Simulation summary

F6 Ti1 V1 in R3̄ by r2SCAN+U → Ti 3d PDOS per atom integrated over occupied states 1.7, occupied Ti 3d band center relative to the valence band maximum -6.75 eV, V 3d PDOS per atom integrated over occupied states 3.2, occupied V 3d band center relative to the valence band maximum -1.08 eV, F 2p PDOS per atom integrated over occupied states 5.6, occupied F 2p band center relative to the valence band maximum -6.23 eV
Ge1 P4 Rb4 S12 in C2/c by r2SCAN+rVV10 → S 3p PDOS per atom integrated over occupied states 4.6, occupied S 3p band center relative to the valence band maximum -2.05 eV
Ir3 W1 Y2 in P6₃/mmc by DFT-r2SCAN → Y 4d PDOS per atom integrated over occupied states 2.2, band center ε_4d − E_F of occupied Y states -2.78 eV, W 5d PDOS per atom integrated over occupied states 4.9, band center ε_5d − E_F of occupied W states -3.07 eV, Ir 5d PDOS per atom integrated over occupied states 7.9, band center ε_5d − E_F of occupied Ir states -3.28 eV
Mn3 O16 Ti5 in Cm by r2SCAN+U → Mn 3d PDOS per atom integrated over occupied states 4.8, occupied Mn 3d band center relative to the valence band maximum -3.71 eV, Ti 3d PDOS per atom integrated over occupied states 1.9, occupied Ti 3d band center relative to the valence band maximum -3.22 eV, O 2p PDOS per atom integrated over occupied states 4.9, occupied O 2p band center relative to the valence band maximum -2.48 eV
Br7 Cs3 Sb1 in P4/mbm by r2SCAN+rVV10 → Cs 5p PDOS per atom integrated over occupied states 6.0, occupied Cs 5p band center relative to the valence band maximum -7.40 eV, Sb 5s PDOS per atom integrated over occupied states 1.7, occupied Sb 5s band center relative to the valence band maximum -8.95 eV, Sb 5p PDOS per atom integrated over occupied states 2.2, Br 4p PDOS per atom integrated over occupied states 5.5
Cl2 Co1 F2 K2 in C2/m by r2SCAN+U → K 3p PDOS per atom integrated over occupied states 6.0, occupied K 3p band center relative to the valence band maximum -11.54 eV, Co 3d PDOS per atom integrated over occupied states 7.2, occupied Co 3d band center relative to the valence band maximum -2.50 eV, Cl 3p PDOS per atom integrated over occupied states 5.7, occupied Cl 3p band center relative to the valence band maximum -1.90 eV
Hf7 O16 Si1 in P1 by DFT-r2SCAN → Hf 5d PDOS per atom integrated over occupied states 1.7, occupied Hf 5d band center relative to the valence band maximum -3.39 eV, Si 3p PDOS per atom integrated over occupied states 0.9, occupied Si 3p band center relative to the valence band maximum -4.50 eV, O 2p PDOS per atom integrated over occupied states 5.0, occupied O 2p band center relative to the valence band maximum -2.43 eV
Cl2 Fe2 O3 Te1 in P2₁/m by r2SCAN+U+rVV10 → Fe 3d PDOS per atom integrated over occupied states 6.2, occupied Fe 3d band center relative to the valence band maximum -3.35 eV, O 2p PDOS per atom integrated over occupied states 5.1, occupied O 2p band center relative to the valence band maximum -4.01 eV, Te 5s PDOS per atom integrated over occupied states 1.4, occupied Te 5s band center relative to the valence band maximum -9.12 eV